At the DFT (LDA) level, a Co_{V} center in scheelite-type yttrium orthovanadate (space group I41/a) (sublattice concentration 1/4) (remark: doubtful) shows a calculated widest gap in the density of states around EF of 0.481 eV. Experimentally, undoped YVO4 (I41/amd) has a band gap of 3.7 eV (phosphor host, Eu activated).
According to optB88-vdW, a Te_{Se} center (site 5 of 5) in trigonal Pt2HfSSe5 (space group P3m1) (sublattice concentration 1/20) (remark: doubtful: it includes the strain energy of another functional's geometry) has an energy of substitution of 0.9 eV.
According to r2SCAN+SOC, a V_{Pt}[0] center (site 1 of 5) in tetragonal Al3Pt12Nb (space group P4/mmm) (32-site supercell, all Δμ = 0 relative to the elemental phases) (remark: doubtful: it includes the strain energy of another functional's geometry) has a formation enthalpy of 1.8 eV.
According to DFT-r2SCAN, a Pd_{Mg}[0] center in cubic PdPt6Mg (space group Fm-3m) (32-site supercell, all Δμ = 0 relative to the elemental phases) (remark: doubtful) has a formation enthalpy of 2.7 eV.
At the r2SCAN+D3(BJ) level, a two-dimensional crystal of rhombohedral yttrium bromide (YBr3) (space group R-3) (3 layers thick) shows an average electron effective mass of 1.24 m₀.
At the HISS level, tetragonal SnIrRuTi (space group I-4m2) shows a density of states within about 0.4 eV of the Fermi energy of 0.234 states/eV per atom.
At the DFT-HSE06 level, the (100) surface plane of tetragonal barium chromate (BaCrO4) (space group I41/amd) (11.7 Å thick) shows a mean nearest-neighbour distance of 1.809 Å, a film thickness measured between the outermost atomic centers of 10.41 Å and a minimum distance between any two atoms of 1.602 Å.
At the DFT-PBEsol level, the (100) surface plane of triclinic MoNb3Ta (space group P-1) (10.3 Å thick) shows a density of states within about 0.2 eV of the Fermi energy of 1.045 states/eV per atom.
According to DFT-r2SCAN, AgCuSn (space group F-43m) has a V/N of 19 Å³ per atom.
At the DFT-PBEsol level, tetragonal GaLa2Sb4 (space group P-4m2) shows a density of states within about 0.4 eV of the Fermi energy of 0.322 states/eV per atom.
At the DFT-PBEsol level, monoclinic PdIrLa2 (space group P21/m) shows a formation energy per atom of -0.7 eV/atom.
At the DFT-r2SCAN level, a Cd_{Zn} center in rhombohedral InZnIrBa (space group R3m) (sublattice concentration 1/8) shows a density of states within about 0.4 eV of the Fermi energy of 0.562 states/eV per atom.